Simulation summary

TaO(OH)2–OTaO(OH)2 + H3O⁺(aq) (Ta–O acid hydrolysis, Ta2O5 cluster model), 1 further explicit water, etchant at 1 mol/L, hydrolysis by B3LYP-D4/C-PCM (remark: this method missed its lab check; rough, as its top isn't a saddle; the metal has fewer neighbors than in many solids, so may react far more easily than its film; the metal may hold too few waters; with so few waters the separated reactants lie too high, so the etchant seems too reactive; ωB97M-V's barriers on metals are below measured ones; forms with a further bridge, which can be much lower, were left out) => free energy rise between the two structures that determine the ωB97M-V barrier (25 °C) 41.4 kJ/mol
β-Si3N4(0001) with 6.0 NH2 and 6.0 NH per nm², surface N atom (bonded to 2 H and Si, and to Hf of the adsorbate; donating an H bond to N; 0.1 Å below the adsorbate-free surface's top heavy atom; one of 3 alike) beside the adsorbed product of the step Hf-N-H* + TaCl5 → Hf-N-TaCl4* + HCl (earlier: HfCl4 binds at N-H and loses Cl as HCl, then NH3 replaces the grafted group's Cl with NH2, releasing HCl (three times)), coverage 0.67 per nm² by HSE06 ΔSCF on r²SCAN+rVV10 geometries (remark: its lab check passed, but had no case like this; the product may have lower forms) => N 1s core-level binding energy (CLBE, from the surface's pre-adsorption vacuum level, aligned to one measured peak) 402.21 eV, N 1s binding energy shift relative to the substrate peak 1.78 eV
gas-phase dissociative electron attachment e⁻ + nHexNH2 → NH2CH2CH2CH2CH2 + C2H5⁻, parent molecule: hexylamine by PBE0-D3(BJ)//ωB97X-D3(BJ) (remark: not checked against measurements) => thermochemical threshold at 0 K 3.98 eV
clean (0001) surface of ruthenium, reaction CoCp(CO)2 → C7H4CoO2* + H* (by C-H scission; CoCp(CO)2 = dicarbonyl(cyclopentadienyl)cobalt) at a full inhibitor layer of butanethiol (bound by BuSH → C4H9S* + ½ H2; 5.7 per nm²), less one molecule per cell,, surface cell area 1.57 nm² by r²SCAN+rVV10 => TS bond length of the reacting C–H pair 1.53 Å, TS bond length of the reacting H–Ru pair 1.74 Å, TS bond length of the reacting C–Ru pair 2.08 Å
α-quartz SiO2(0001) surface with 9.7 geminal OH groups per nm², etch step (*O)2SiF2 + CH3F(g) → (*O)SiF3 + *OCH3 (CH3F breaking the Si-O back bond), cell area 1.44 nm² by RPBE//r²SCAN+rVV10 (remark: not checked against measurements) => binding energy of the reactant to the surface (negative if bound) -0.09 eV, energy change on forming the product from the separated reactants 2.64 eV, reaction energy at the most favourable site found (product relative to separated reactants) 1.44 eV
amorphous In-Ga-Zn-O (In:Ga:Zn = 1:1:4), In atom (bonded to 6 O; 2.67 Å from the defect) at an O vacancy (charge +2; the missing O was bonded to 1 In, 1 Ga and 2 Zn; nearest metals Zn at 1.7 Å, Zn at 2.1 Å, Ga at 2.3 Å, In at 2.7 Å and Zn at 3.1 Å) by r2SCAN (remark: such values missed their lab check, which had only other elements; a learned potential made the glass) => ¹¹⁵In C_Q 243 MHz, ηQ 0.35
the aqueous equilibrium [Fe(H2O)6]²⁺ + C2H4O7P2⁴⁻ ⇌ [Fe(C2H4O7P2)(H2O)4]²⁻ + 2 H2O, ligand, in any protonation state: 1-hydroxyethane-1,1-diphosphonate by LC-ωPBE-D3(BJ)/SMD//B3LYP-D4 with no outer waters (remark: the same calculation in ωB97M-V/SMD missed its lab check; the method's mean absolute error on like measurements is 8.8 log units) => log K for binding at 25 °C 29.5
amorphous HfO2 film surface with an areal OH density of 6.7/nm², reaction O-H* + Hf(MeCp)2Me2 → O-Hf(MeCp)Me2* + MeCpH (Hf(MeCp)2Me2 = dimethylbis(methylcyclopentadienyl)hafnium), surface cell area 1.19 nm² by ωB97M-V//r²SCAN+rVV10 (remark: not checked against measurements; one patch of a glass that a learned potential made) => energy change of reaction from isolated reactants to adsorbed products -1.16 eV, reaction energy between isolated reactants and isolated products -0.35 eV, desorption energy of the gaseous by-product 0.81 eV
a-Si2N2O surface with 1.7 NH2 nm⁻², 3.4 OH nm⁻² and 3.4 NH nm⁻², reaction N-H* + MoOCl4 → N-MoOCl3* + HCl, surface cell area 1.18 nm², p = 10 Pa by transition-state theory on rev-vdW-DF2//r²SCAN+rVV10 (remark: this method missed its lab check on sticking probabilities; a lower path may exist; its edge-sharing tetrahedra may be unusually reactive; its electronic state is in doubt; one patch of a glass that a learned potential made; other bonds change too; the slab has a lower form; with estimated vibrations) => log10(k/s⁻¹) from the adsorbed state at 250 °C 3.9
Pd (Fm-3m), solute In on the (111) surface, unreconstructed, with the B step (close-packed, with a triangular microfacet), on the vicinal (332) surface with terraces 12.7 Å wide, one In per 8.2 Å of step, with In as an adatom on the terrace, in an fcc hollow by PBEsol => z − z(unrelaxed terrace) 2.14 Å, shortest In-Pd interatomic distance 2.66 Å
intermediate in the aqueous cleavage of the Ge-O bond of Ge(OH)3-OGeH3 (a cluster model of GeO2) by acid hydrolysis with H3O⁺, 3 further explicit waters, etchant at 1 mol/L, associative path; at this point: adduct by B3LYP-D4/C-PCM => interatomic distance r(Ge-O) for the bond to the departing group 1.910 Å
HfF adsorbed on the Si-terminated HfSi(210) surface (b < c < a) by optB88-vdW//rev-vdW-DF2 (remark: the same calculation in rev-vdW-DF2 missed its lab check) => formation energy w.r.t. Hf(s) + HF(g) + H2(g) -1.32 eV
(111)-oriented Ni2Si surface (No. 62), outer planes as cut: Ni/Ni/Ni/Ni at depths of 0.0/0.2/0.3/0.5 Å, axes: 5.0 × 3.7 × 7.0 Å by optB88-vdW//rev-vdW-DF2 (remark: not checked against measurements) => surface formation energy (at mid-range chemical potentials) 2.34 J/m^2
wurtzite GaN co-doped with Zn (16.7% of cation sites) and Ta (8.33% of cation sites), fully relaxed Ga36Zn8Ta4N48 supercell, one special quasi-random structure by r²SCAN+rVV10 => mean Born effective charge of gallium at right angles to the c axis 2.71 e, mean Z*zz of Ga (z ∥ c) 2.82 e, mean Born effective charge of zinc at right angles to the c axis 1.91 e, mean Z*zz of Zn (z ∥ c) 2.09 e, mean Born effective charge of tantalum at right angles to the c axis 3.69 e, mean Z*zz of Ta (z ∥ c) 4.24 e
H interstitial in 1:4:1 (In:Ga:Zn) amorphous In-Ga-Zn oxide by HISS (remark: a learned potential made the glass; not checked against measurements; in r2SCAN it would probably ionise first at some sites; a larger cell would probably lower r2SCAN's barrier at some sites) => site-to-site standard deviation of the minimum single-hop barrier from metal-bound H to a hydroxyl, q = -1 0.48 eV
dissociative electron ionisation of an isolated GeH2(NH2)2 molecule giving neutral GeH(NH2)2, H⁺ and 2 outgoing electrons by PBE0-D3(BJ)//ωB97X-D3(BJ) (remark: not checked against measurements) => thermochemical threshold at 0 K 16.92 eV